Calculated properties

PBE predicts that SrF (Fm$\bar{3}$m) has a net moment of 0.00 μB per atom.
rev-vdW-DF2 predicts that BaI$_{2}$ (P$\bar{3}$m1) has a net moment of 0.00 μB per atom.